Ba2HfNbO6 (barium hafnium niobium oxide) in P4/mmm, No. 123 was studied in AM05, where its electronic density of states near the Fermi level (within about 0.2 eV) equals 0.213 states/eV per atom.